{"formula": "ordered Ga₀.₂₅Al₀.₇₅P", "sg": "No. 215", "case": "Fe at the Ga position (FeGa), an ordered alloy", "xc": "HSE06", "nearest-neighbour distance d_NN of Fe (neighbour: P), charge 0 [Å]": 2.37, "Fe off-site displacement, q = 0 [Å]": 0.00, "nearest-neighbour distance d_NN of Fe (neighbour: P), charge -1 [Å]": 2.39, "Fe off-site displacement, q = -1 [Å]": 0.00}
{"formula": "product complex of the gas-phase protolysis Rh(C2H4)2(acac) + HBr → Rh(C2H4)2Br + Hacac", "case": "singlet; Hacac: acetylacetone (enol), acac: acetylacetonate", "xc": "r2SCAN-D4//ωB97X-D3(BJ)", "remark": "not checked against measurements", "ΔH_298 with respect to the isolated reactants [kJ mol⁻¹]": -56.0}
{"formula": "amorphous form of Ga₂O₃", "case": "O atom (bonded to 3 Ga at 1.86 to 1.94 Å) (the lower in coupling of 2 such), defect-free, quenched sample 6", "xc": "r²SCAN", "remark": "such values missed their lab check; a learned potential made the glass", "¹⁷O NMR quadrupolar coupling parameter C_Q [MHz]": 5.38, "electric-field-gradient (EFG) asymmetry η": 0.44}
{"formula": "unsupported w-ZnO(0001) film (P6_3mc, 6 cation layers)", "case": "2×2 cell, with 3 × (NH2⁻ added on the positive face and H⁺ added on the negative face) per 36 Å² cell", "xc": "PBEsol on r2SCAN+rVV10 geometries", "remark": "not checked against measurements; the relaxation didn't fully converge; unsure, as the film's gap is nearly or fully closed in r2SCAN+rVV10; includes the effect of the field from its faces' net charge; the bare film is only metastable", "NH₃ uptake energy of the bare film, normalised to the number of charge pairs placed on its faces (negative if favourable) [eV]": -1.102}